First-principles data

Calculations on sodium lanthanum cadmium oxide (NaLaCd2O4) (C2/c, no. 15) with DFT (r2SCAN) yield a formation energy of -2.05 eV per atom.

With DFT (PBEsol), we obtain for Li4H3F (P-6m2, no. 187) a formation energy of -1.03 eV per atom.

With DFT (r2SCAN), we obtain for Pd2TiIn intermetallic (Fm-3m, no. 225) a formation energy of -0.62 eV per atom.

Calculations on dysprosium titanium sulfide (Dy4TiS6) (C2/m, no. 12) with DFT (r2SCAN) yield a formation energy of -2.22 eV per atom.

With DFT (r2SCAN), we obtain for Sm2OSF2 (P63/m, no. 176) a formation energy of -3.78 eV per atom.

Calculations on SrHg2In2 (I4/mmm) with DFT (r2SCAN) yield a formation energy of -0.42 eV per atom.

Calculations on beryllium sulfide (BeS) (P63mc, no. 186) with r2SCAN+rVV10 yield a formation energy of -1.23 eV per atom. In experiments on BeS (zincblende, F-43m), the formation enthalpy is -56 kcal/mol (298.15 K, solution calorimetry).

With r2SCAN+D4, we obtain for HgSCN (C2/m, no. 12) a formation energy of 0.24 eV per atom.

Calculations on zirconium mercury carbide (Zr2HgC) (P63/mmc, no. 194) with DFT (PBEsol) yield a formation energy of -0.69 eV per atom.

Calculations on CsAuH3 (I4/mmm) with r2SCAN+rVV10 yield a formation energy of -0.26 eV per atom.

Calculations on Ba2Pd2I (P63/mmc) with r2SCAN+rVV10 yield a formation energy of -1.06 eV per atom.

Calculations on Cs2Pt3Te2Se2 (Fmm2) with DFT (PBE) yield a formation energy of -0.68 eV per atom.

Calculations on scandium hydride (ScH3) (R-3c, no. 167) with DFT (r2SCAN) yield a formation energy of -0.26 eV per atom.

Calculations on Li2BiSbS4 (Cm, no. 8) with hybrid DFT (HSE06) yield a formation energy of -0.71 eV per atom.

Calculations on Sr3OI3Br (P-1, no. 2) with r2SCAN+rVV10 yield a formation energy of -2.32 eV per atom.

Calculations on Hg2GeSe4 (I-4, no. 82) with DFT (r2SCAN) yield a formation energy of -0.29 eV per atom.